DFT results

At the r²SCAN level, hafnium nitride (HfN) (Fm3̄m) (tensile axis ∥ [111], all other σij = 0) (remark: past the first instability in r2SCAN) shows an interatomic distance of the most elongated Hf-N neighbor pair at 35% strain in tension of 2.498 Å, an interatomic distance of the most elongated Hf-N neighbor pair at 37.5% strain in tension of 2.522 Å, an interatomic distance of the most elongated Hf-N neighbor pair at 40% strain in tension of 2.547 Å, an interatomic distance of the most elongated Hf-N neighbor pair at 42.5% strain in tension of 2.570 Å, an interatomic distance of the most elongated Hf-N neighbor pair at 45% strain in tension of 2.594 Å and an interatomic distance of the most elongated Hf-N neighbor pair at 47.5% strain in tension of 2.616 Å.